Computed values

At the the study of adsorption in HSE06+D4 (starting from r2SCAN's structures) level, the (10-14) surface of TiMoC2 (R-3m) shows an adsorption energy of H by HSE06+D4 of -0.12 eV, an adsorption energy of OH by HSE06+D4 of -0.44 eV and an adsorption energy of H less that of OH by HSE06+D4 of 0.32 eV.
At the the study of adsorption in HSE06+D4 (starting from r2SCAN's structures) level, the (0001) surface of YHf3N4 (P63/mmc) shows an adsorption energy of H by HSE06+D4 of -1.28 eV, an adsorption energy of N by HSE06+D4 of -0.59 eV and an adsorption energy of H less that of N by HSE06+D4 of -0.69 eV.
At the the study of adsorption in HSE06+D4 (starting from r2SCAN's structures) level, a (103) slab of Al<sub>2</sub>Ir<sub>3</sub>Ta (P4/mmm) shows an adsorption energy of H by HSE06+D4 of -1.04 eV, an adsorption energy of S by HSE06+D4 of -3.40 eV and an adsorption energy of H less that of S by HSE06+D4 of 2.36 eV.
At the the study of adsorption in HSE06+D4 (starting from r2SCAN's structures) level, a (10-10) slab of Cu<sub>3</sub>Th (P6<sub>3</sub>/mmc) shows an adsorption energy of H by HSE06+D4 of -0.67 eV.
At the the study of adsorption in HSE06+D4 (starting from r2SCAN's structures) level, a (001) slab of stannite CCdTS (I-42m) shows an adsorption energy of H by HSE06+D4 of 1.00 eV, an adsorption energy of S by HSE06+D4 of 1.13 eV and an adsorption energy of H less that of S by HSE06+D4 of -0.13 eV.
At the the study of adsorption in HSE06+D4 (starting from r2SCAN+rVV10's structures) level, the (112) surface of La2YTe4 (I-42d) shows an adsorption energy of H by HSE06+D4 of -0.88 eV.
At the the study of adsorption in HSE06+D4 (starting from r2SCAN's structures) level, a (10-1) slab of Ir<sub>3</sub>Si<sub>5</sub> (P2<sub>1</sub>/c) shows an adsorption energy of H by HSE06+D4 of -0.78 eV.
According to the study of adsorption in HSE06+D4 (starting from r2SCAN's structures), a (11-21) slab of Au<sub>5</sub>Pm<sub>3</sub> (P-62m) has an adsorption energy of H by HSE06+D4 of -0.57 eV, an adsorption energy of CO by HSE06+D4 of -1.84 eV and an adsorption energy of H less that of CO by HSE06+D4 of 1.27 eV.
According to the study of adsorption in HSE06+D4 (starting from r2SCAN's structures), the (213) surface of Mo5B3 (I4/mcm) has an adsorption energy of H by HSE06+D4 of -1.308 eV.
According to the study of adsorption in HSE06+D4 (starting from r2SCAN's structures), the (0001) surface of rhombohedral Al4C3 (R-3m) (remark: at this coverage) has an adsorption energy of H by HSE06+D4 of 1.09 eV.
According to the study of adsorption in HSE06+D4 (starting from r2SCAN's structures), a (001) slab of Rh<sub>3</sub>YAs (I4mm) has an adsorption energy of H by HSE06+D4 of -1.04 eV.
According to the study of adsorption in HSE06+D4 (starting from r2SCAN's structures), a (001) slab of ZnBaB<sub>2</sub>O<sub>5</sub> (C2) has an adsorption energy of H by HSE06+D4 of 1.53 eV.
According to the study of adsorption in HSE06+D4 (starting from r2SCAN's structures), a (101) slab of FeB-type CuLa has an adsorption energy of H by HSE06+D4 of -0.81 eV.
At the the study of adsorption in HSE06+D4 (starting from r2SCAN's structures) level, the (01-12) surface of Sc3Hf5N8 (R-3m) (remark: on one of two sides that nearly tie) shows an adsorption energy of H by HSE06+D4 of -0.63 eV.
At the the study of adsorption in HSE06+D4 (starting from r2SCAN's structures) level, a (001) slab of ordered FeGe<sub>0.5</sub>Si<sub>0.5</sub> (P4/mmm) shows an adsorption energy of H by HSE06+D4 of -0.37 eV.
At the the study of adsorption in HSE06+D4 (starting from r2SCAN's structures) level, a (010) slab of Hf<sub>2</sub>B<sub>3</sub> (Cmcm) shows an adsorption energy of H by HSE06+D4 of -1.17 eV, an adsorption energy of CO by HSE06+D4 of -4.29 eV and an adsorption energy of H less that of CO by HSE06+D4 of 3.11 eV.
According to the study of adsorption in HSE06+D4 (starting from r2SCAN+rVV10's structures), the (100) surface of BiAuTe (C2/m) has an adsorption energy of H by HSE06+D4 of 0.39 eV.
According to the study of adsorption in HSE06+D4 (starting from r2SCAN's structures), a (100) slab of ordered La<sub>3</sub>PSe<sub>1.5</sub>S<sub>0.5</sub> (C2/m) has an adsorption energy of H by HSE06+D4 of -0.08 eV.
At the the study of adsorption in HSE06+D4 (starting from r2SCAN's structures) level, a (112) slab of RhLaAs (I4<sub>1</sub>md) shows an adsorption energy of H by HSE06+D4 of -0.72 eV, an adsorption energy of CO by HSE06+D4 of -1.90 eV and an adsorption energy of H less that of CO by HSE06+D4 of 1.18 eV.
At the the study of adsorption in HSE06+D4 (starting from r2SCAN's structures) level, a (201) slab of HgCu<sub>2</sub>Tm<sub>2</sub> (P4/mbm) shows an adsorption energy of H by HSE06+D4 of -0.91 eV, an adsorption energy of N by HSE06+D4 of -1.88 eV and an adsorption energy of H less that of N by HSE06+D4 of 0.97 eV.
At the the study of adsorption in HSE06+D4 (starting from r2SCAN's structures) level, a (10-10) slab of Ti<sub>4</sub>AlN<sub>3</sub> (P6<sub>3</sub>/mmc) shows an adsorption energy of H by HSE06+D4 of -0.92 eV, an adsorption energy of OH by HSE06+D4 of -1.95 eV and an adsorption energy of H less that of OH by HSE06+D4 of 1.03 eV.
At the the study of adsorption in HSE06+D4 (starting from r2SCAN+rVV10's structures) level, a (100) slab of ordered In<sub>0.2</sub>Al<sub>0.8</sub>Sb (Imm2) shows an adsorption energy of H by HSE06+D4 of 0.49 eV.
At the the study of adsorption in HSE06+D4 (starting from r2SCAN+rVV10's structures) level, the (0001) surface of BaSn2P2 (R-3m) (remark: at this coverage) shows an adsorption energy of H by HSE06+D4 of 0.93 eV.
According to the study of adsorption in HSE06+D4 (starting from r2SCAN's structures), a (10-11) slab of Cu<sub>2</sub>La (P6/mmm) has an adsorption energy of H by HSE06+D4 of -0.81 eV.